When the reaction HfCl4 → HfCl3* + Cl* at a full inhibitor layer of butanethiol (bound by BuSH → C4H9S* + H*; 0.7 per nm²) on amorphous SiO2 dried to 1.4 free OH per nm², with strained Si atoms exposed (1.45 nm² periodic slab model) is calculated with r2SCAN+rVV10 (remark: not checked against measurements; from a constrained structure, not a true saddle; one patch of a glass that a learned potential made; the slab has a lower form), the transition-state energy (relative to the separated reactants) is -1.01 eV, the activation barrier (from the adsorbed state) is 0.04 eV and the shift of the transition-state energy by the inhibitor (inhibited less uninhibited surface, each at its best site) is -0.03 eV.